Simulation summary

Li4PdPt3H4 [P4/mmm, No. 123] / r2SCAN meta-GGA / phonon-limited resistivity at 300 K along the best direction: 2.12 μΩ cm / ratio of the highest to the lowest resistivity by direction: 2.10 / phonon-limited resistivity at 77 K by Ziman's formula in r2SCAN: 0.43 μΩ cm / rise of the phonon-limited resistivity with temperature at 300 K in r2SCAN: 0.528 % per K / Drude lifetime of the electrons at 300 K in r2SCAN: 24.1 fs / plasma energy in r2SCAN: 7.89 eV